DFT results

HfGeTiSiO8 [#119] (at a pressure of 5 GPa) was studied in PET-MAD-S 1.6 (machine-learned potential), where its volume per atom equals 10.6 Å3/atom. Within GW (G₀W₀@PBE), MoSTe [R3m] (-1.6% biaxial strain in the (0001) plane) is found to have a calculated Eg (direct) of 1.684 eV. HfTiGeSi3 [#5] (under +4.5% shear between [001] and [010]) was studied in DFT (LDA), where its near-Fermi-level density of states (DOS, window half-width ≈ 0.2 eV) equals 0.336 states/eV per atom, its elastic strain energy equals 7.319 meV atom⁻¹ and its shearing stress (τ) equals 3.529 GPa. Within DFT-r2SCAN, AgO [#131] (biaxially strained by -0.75% in the (001) plane) is found to have a frequency of the lowest Γ-point optical mode (negative values denote imaginary frequencies) of 114.4 1/cm.